[r²SCAN+rVV10] orthorhombic SrCuCo2F8(010) surface [Cmmm, orthorhombic], 10.8-Å-thick slab: ionization energy = 5.59 eV